Calculated properties

According to r²SCAN, CaCuCrSe₃ (space group No. 11) has a nearest-neighbour bond length d(Cu–Se) of 2.42 Å, a nearest-neighbour bond length d(Cr–Se) of 2.54 Å and a nearest-neighbour bond length d(Ca–Se) of 3.00 Å.